DFT results

rev-vdW-DF2 run on ZrCp(NMe2)3 adsorbed on bare Cu(111), molecular adsorption, coverage 0.67 nm⁻² finished: shortest N-Cu bond length between adsorbate and surface = 2.23 Å